DFT results

| Compound | Space group | System | Functional | Remark | Result |
|---|---|---|---|---|---|
| amorphous In-Zn oxide (In:Zn = 1:2) | - | O atom (bonded to 1 In and 3 Zn; 2.70 Å from the defect) at an O vacancy with one H 3.9 Å away (charge -1; as H on metal; the missing O was bonded to 1 In and 3 Zn; the metals nearest to the vacant site are In at 1.7 Å, Zn at 1.8 Å, In at 2.4 Å, In at 2.5 Å and Zn at 3.2 Å) | r2SCAN meta-GGA | such values missed their lab check; a learned potential made the glass; it may ionize in a larger cell; metals trap two of the electrons, and in HSE06 such forms are almost never as stable as charge +1; includes a lasting rearrangement of the glass | ¹⁷O quadrupole coupling constant (C_Q) -1.97 MHz; quadrupolar asymmetry 0.68 |
| low quartz (SiO2) | - | gallium-sodium pair (Ga_Si–Na_i), charge 0, atom: Ga with 4 O at 1.78 to 1.85 Å, part of the defect | PBEsol ΔSCF on r2SCAN geometries | such values missed their lab check, which had only other elements | Ga 2p XPS chemical shift vs. Ga on the Si site (q = -1) 1.22 eV |
| H-decorated V_O near the interface between the (100) face of orthorhombic Hf0.5Zr0.5O2 and amorphous SiO2 | - | 1.8 Å beyond interface 1, inside orthorhombic Hf0.5Zr0.5O2 | HSE06 hybrid DFT | one site in one model | net spin magnetic moment in charge state 0 1 μB; minimum bond length at the H atom (H–Hf bond), charge state 0 2.058 Å; IAO charge of the H atom, charge state 0 -0.35 e; peak single-atom spin from Hirshfeld population analysis, on Zr, in the 0 charge state 0.60 μB |
| cubic zinc-blende ZnO with 8.33% of the cations substituted by Li and 8.33% by Y | - | stress-free, Zn40Li4Y4O48 SQS supercell, one configuration | r2SCAN+rVV10 | not checked against measurements | relative energy (wurtzite phase = 0) 17.9 meV per formula unit |
| AlH2(CH2CHCH2) adsorbate on Ni2Al3(10-11), Al-terminated | - | - | rev-vdW-DF2 | - | vibrational zero-point energy change accompanying adsorption 0.03 eV; adsorbate net charge from Bader charge analysis -1.72 e; adsorbate-induced work function change, one adsorbate per 1.21 nm² 0.15 eV; highest adsorbate normal-mode frequency (harmonic approximation) 2983 cm^-1 |
| corundum (Al2O3) | - | carbon-magnesium pair (CO–MgAl), charge +1, atom: C with 2 O at 1.55 to 1.59 Å, 2 Al at 2.02 to 2.06 Å and 1 Mg at 2.13 Å, part of the defect | PBEsol ΔSCF on r2SCAN geometries | such values missed their lab check; less sure, as charge may have moved towards the hole | C 1s XPS chemical shift vs. C on the Al site (q = +1) -5.19 eV |
| H/AlN(0001), with the reaction site excluded from the H coverage | - | reaction H2(g) + C2H5* → H* + C2H6(g) (exchange with a surface group; the molecule's H atom bonds to the surface group's C atom, and the rest of the molecule stays on the surface) at a surface Al atom, 0.75 ML H coverage, H on an adjacent Al, 1.00 nm² surface cell | ωB97M-V//r2SCAN+rVV10 | not checked against measurements; a higher saddle may lie on the way | activation barrier from the adsorbed state 1.10 eV; E_TS − E(separated reactants) 0.69 eV |
| fifth intermediate in the aqueous cleavage of the Si-O bond of Si(NH2)3-OSiH3 (a cluster model of silicon oxynitride) by H2PO4⁻ | - | 3 further explicit waters, etchant at 1 mol/L, associative path; at this point: adduct | B3LYP-D4/C-PCM | - | internuclear distance of the scissile Si–O bond to the leaving group 1.751 Å |
| A-La2O3 | - | nitrogen-nitrogen pair (NO–NO), charge +2, spin 1, on the O site with 6 La at a mean 2.73 Å and the O site with 4 La at a mean 2.39 Å, about Cs symmetry, nucleus: La with 6 O at 2.32 to 2.83 Å and 2 N at 2.61 to 2.93 Å, 2.93 Å from the atom with the most spin | PBEsol on HSE06 geometries | - | spin density integrated over the atom's Voronoi cell 0.045 electrons |
| Al(C2H5)3* → Al(C2H5)2* + C2H5* over IrAl(110) terminated by Al and Ir, PF3 precoverage 2.9 nm⁻² | - | periodic surface cell of 1.02 square nanometres | harmonic transition-state theory on RPBE//rev-vdW-DF2 | the barrier may be far too high, as the path may not begin at the reactant's lowest pose; the saddle has no imaginary mode on a rigid slab; may be too fast, as any rise to the separated fragments isn't counted | log10 γ (reaction probability per gas-phase collision with the surface, no blocking by the layer, 300 °C) -20.5 |
| amorphous In-Ga-Zn oxide (In:Ga:Zn = 1:3:6) | - | Ga atom (bonded to 4 O; 2.74 Å from the defect) at interstitial H (charge -1; as a hydroxyl; nearest metals Zn at 2.3 Å, Zn at 2.5 Å, Ga at 2.6 Å, Ga at 2.6 Å and Zn at 2.7 Å) | r2SCAN meta-GGA | not checked against measurements; a learned potential made the glass; it may ionize in a larger cell; metals trap two of the electrons, and in HSE06 such forms are almost never as stable as charge +1; without the cell's charged background, about 0.2 eV higher per unit of positive charge; with the core hole its sign may differ | ΔE_B(Ga 1s, initial state) with respect to the pristine-film Ga average -0.18 eV; Ga 1s binding energy shift in the initial-state approximation, relative to the same atom without the defect 0.02 eV |
| MgCp2 adsorbed on W(110), with half a layer of O in threefold hollows (2×1) | - | coverage 0.88 per nm², intact | r2SCAN+rVV10 | not checked against measurements; partly dissociated, with a bond stretched by over 18% | E_ads (negative for stable adsorption) -1.65 eV |
| Si2N2O | Cmc21 | Cr on Si's site, charge -1, spin 3/2, about C1 symmetry, nucleus: Si with 1 O at 1.62 Å and 3 N at 1.66 to 1.74 Å, 3.02 Å from the atom with the most spin | r2SCAN on HSE06 geometries | the isotropic part lacks core polarization | ²⁹Si isotropic hyperfine coupling constant -7.82 MHz; anisotropic HF interaction constant b for ²⁹Si (defined by A∥ = a + 2b) -0.59 MHz |
| solid C9H20BN (SMILES [BH3-][N+]12CCCCC1CCCC2) | - | molecular crystal in the Pnma structure, primitive cell containing 4 formula units | r2SCAN+rVV10//rev-vdW-DF2 | the same calculation in rev-vdW-DF2 missed its lab check on differences between like compounds | ΔE_sub (static, no vibrations) 99.5 kJ/mol; enthalpy of sublimation at 298 K 94.4 kJ/mol |
| Mg-doped SiGe (F-43m, 6.25% of Si sites substituted, 1.5×10²¹ cm⁻³) | - | ordered alloy phase, periodic dopants in the neutral charge state, undoped r2SCAN lattice vectors, spin-orbit effects omitted | LAK on r2SCAN geometries | not checked against measurements | energy shift upon doping of the lowest component of the split valence band maximum -0.706 eV; spectral weight of the lowest VBM-derived level 24 %; change in energy with doping of the next-to-lowest level arising from valence band edge splitting 0.455 eV; spectral weight in the next-to-lowest level arising from valence band edge splitting 73 % |
| aqueous-phase conversion of [Ce(C2H6O7P2)(H2O)6]⁺ to [Ce(C2H5O7P2)(H2O)6] with release of H⁺ | - | ligand, in any protonation state: 1-hydroxyethane-1,1-diphosphonate | ωB97M-V/SMD//B3LYP-D4 with 12 explicit outer waters | this method missed its lab check; the method's mean absolute error on like measurements is 1.6 log units | dissociation constant (pKa, 25 °C) 7.3; standard Gibbs free energy change for the reaction at 25 °C 41.9 kJ/mol |
| clean strained-Si (001) surface (2×1, +3.0% in-plane strain) | - | neutral S atom on Si's site, 2.51 nm² simulation cell | r2SCAN+rVV10 | a bare dimer is flat rather than buckled in some state; includes a rearrangement of the surface; on this stretched face a flat dimer may be lower; the reference's carrier lies at the surface, so it depends on that one's depth | average sulfur–host bond length (sulfur in the second atomic layer) 2.36 Å; mean nearest-neighbour S–host distance in the third atomic layer, between dimer rows 2.37 Å; mean nearest-neighbour S–host distance in the fourth atomic layer, below a dimer row 2.24 Å |
| uncovered, distorted (100) face of TaN in its cubic phase | - | I atom (in I2Si; bonded to Si, and to Ta of the surface; one of 2 alike) of reacted SiI4 (split into I2Si (on Ta) and 2 × I (on Ta)), θ = 0.65 nm⁻² | r2SCAN+rVV10 | the thin slab distorts; the surface is metastable, as it has a lower form; other products may be lower | d_I-Si 2.85 Å; adsorbate–surface I–Ta bond length 2.85 Å; z − z(top heavy atom of the adsorbate-free surface) 2.3 Å |
| reactant complex of the gas-phase ligand exchange Ni(CH2CHCH2)Cp + In(CH3)3 → Ni(CH3)Cp + In(CH2CHCH2)(CH3)2 | - | multiplicity: singlet | ωB97X-D3(BJ) | - | entropy change from the isolated reactants at 298 K and 1 bar -197.9 J/(mol K); Hirshfeld charge of the first reactant fragment 0.16 e |
| Rh_Al in Al3Ta(110) (Al-terminated, top-plane site) | - | - | BEEF-vdW on rescaled rev-vdW-DF2 geometries | the same calculation in rev-vdW-DF2 missed its lab check on pure metals | formation energy of substitutional Rh on the Al site (referenced to the elemental solids) -0.10 eV; energy of segregation from the corresponding site 5.3 Å deep to this site (negative if favorable) 0.08 eV |
| AlSc | Pm-3m, no. 221 | ruthenium-for-aluminum substitution (RuAl) | PBEsol on r2SCAN geometries | not checked against measurements | dissolution energy of Ru with elemental bulk Ru and Al as reference states -0.54 eV |
| pre-reaction complex of the gas-phase protolysis Ga(CH3)3 + (CH3)2NNH2 → Ga(CH3N(CH3)NH)(CH3)2 + CH4 | - | multiplicity: singlet | PW6B95-D3(BJ)//ωB97X-D3(BJ) | not checked against measurements | enthalpy minus the summed enthalpies of the isolated reactants, all at 298 K -77.4 kJ/mol |
| CdTe | - | antimony-for-cadmium substitution (SbCd), total magnetic moment 1 μB for q = +2 and 0 μB for q = +1 | DD-r2SCAN + one-dimensional multiphonon theory with HSE06 coupling | other routes probably dominate; such values missed their lab check badly, and real capture can be far faster | direct NMP hole capture cross section, 300 K, charge state +1 1.9e-19 cm² |
| m-HfO2 | - | iron at an interstitial site (Fe_i), +2 charge state with 2 unpaired e⁻ | r2SCAN meta-GGA | - | d_Fe–O (2 nearest O) 1.87 Å; Fe–O bond-stretching stiffness for each of the 2 O atoms closest to Fe 11.7 eV/Å²; iron–oxygen separation for the 3rd to 4th closest neighbouring oxygen atoms 1.90 Å; Fe–O bond-stretching force constant k (3rd–4th closest O atoms) 10.4 eV/Å²; d_Fe–Hf (2 nearest Hf) 2.51 Å; Fe–Hf bond-stretching stiffness for each of the 2 Hf atoms closest to Fe 7.3 eV/Å² |
| interstitial O near the interface of SiO2 on the polar faces of 4H-SiC (model 3) | - | 5.6 Å into the 4H-SiC from interface 1, the Si face, (0001), of 4H-SiC against SiO2, bonded to 1 C + 2 Si at charge +2, bonded to 4 Si at charge -2 | HSE06 hybrid DFT | one site in one model; its depth differs with its charge; this method missed its lab check | position of the +1/0 charge transition level relative to the valence-band maximum of 4H-SiC 0.28 eV; +1/0 transition level below the CBM of 4H-SiC 2.85 eV; +1/0 CTL referenced to the VBM of amorphous SiO2 2.73 eV; separation between the amorphous SiO2 conduction-band edge and the +1/0 trap level, E_C − E_t 4.75 eV; position of the 0/-2 charge transition level relative to the valence-band maximum of 4H-SiC 2.68 eV; 0/-2 transition level below the CBM of 4H-SiC 0.46 eV |
| a-In-Ga-O (cation ratio In:Ga = 3:1) | - | O atom (neighbours Ga at 1.85 Å (which has 5 O), In at 2.05 Å (5 O), In at 2.12 Å (5 O); 2.39 Å from the defect) at an O vacancy (charge +2; the missing O was bonded to 3 In and 1 Ga; nearest metals In at 2.2 Å, Ga at 2.2 Å, In at 2.3 Å, In at 2.5 Å and In at 3.3 Å) | r2SCAN with half a core hole | such values missed their lab check; a learned potential made the glass; the structure isn't a minimum in HSE06 | shift in the O K-edge absorption threshold with respect to the same atom without the defect -0.22 eV; O K-edge XAS centroid shift vs. the same atom in the defect-free structure -0.06 eV |
| HfNI2(a) → HfNI(a) + I(a) on HfN(100)-Hf/N | - | - | harmonic transition-state theory on RPBE//rev-vdW-DF2 | - | log10 of the forward rate coefficient in s⁻¹ at 200 °C 4.9; log10 of the forward rate coefficient in s⁻¹ at 300 °C 6.3; log10 of the forward rate coefficient in s⁻¹ at 400 °C 7.3; log10(k_rev/s⁻¹) at 300 °C, per site at unit coverages 7.5 |
| non-crystalline In–Ga–Zn oxide with [In]:[Ga]:[Zn] = 1:4:1 | - | Ga atom (bonded to 5 O; to 4 O without the defect; 3.55 Å from the defect) at interstitial H (charge -1; as a hydroxyl; nearest metals Ga at 2.4 Å, Ga at 2.5 Å, Ga at 2.6 Å, Ga at 3.0 Å and In at 3.1 Å) | r2SCAN meta-GGA | such values missed their lab check; a learned potential made the glass; metals trap two of the electrons, and in HSE06 such forms are almost never as stable as charge +1 | ⁷¹Ga NMR quadrupolar coupling parameter C_Q 14.7 MHz; quadrupolar asymmetry 0.17 |
| Mo | Im-3m, no. 229 | ordered alloy with gold at a site fraction x = 1/16 on the molybdenum sublattice, charge-neutral Mo15Au cell with Pm-3m symmetry | r2SCAN meta-GGA | good to about 1 Å³ | solute-induced change in volume ΔV per atom of gold, referenced to the pure matrix 1.9 Å^3 |
| an N dangling bond (backed by two Si) with added H near the interface of Si3N4 on the polar faces of Al0.25Ga0.75N | - | 1.8 Å into the amorphous Si3N4 from interface 2, the N face, (000-1), of Al0.25Ga0.75N against Si3N4 | r2SCAN meta-GGA | one site in one model; a lower structure may be missing; not checked against measurements | H binding energy (positive if bound) relative to interstitial H 5.7 Å into amorphous Si3N4, Fermi level at the VBM of Al0.25Ga0.75N 0.63 eV; E_b,H (positive if bound) w.r.t. interstitial H 5.7 Å into amorphous Si3N4 at E_F = Al0.25Ga0.75N mid-gap 1.77 eV |
| one P atom on a free-standing trigonal-prismatic (1H) WSe2 monolayer with one missing Se in each face at the closest possible spacing | - | - | HSE06-D3(BJ) on r2SCAN+rVV10 geometries | barely checked against measurements | adsorption energy at the most favorable site (isolated-atom reference, positive if exothermic) 5.20 eV; energy of the most stable site referenced to the pristine-sheet adatom -4.68 eV |
| MoN | Pnma, no. 62 | vacancy-assisted magnesium migration, on the Mo site, paired with a V_Mo, axes b < c < a | RPBE on r2SCAN geometries | the same calculation in r2SCAN missed its lab check; the perfect host can distort, which makes this less sure; a structure wasn't relaxed in its final electronic state | diffusion activation energy at constant vacancy concentration 2.52 eV |